Computed values

Within r²SCAN on r²SCAN+rVV10 geometries, a Cl atom (in AlCl2; bonded to Al) of the adsorbed product of the step AlCl3 → AlCl2* + Cl* on clean (110) surface of tungsten (coverage = 0.88/nm2) (remark: the product may have lower forms) is found to have a Cl Bader charge (ground state) of -0.80 e, a Cl Bader charge (core-hole state, incl. hole charge) of -0.06 e and a Bader electrons gained by the adsorbate upon core-hole creation (overestimates the charge transfer) of 0.73.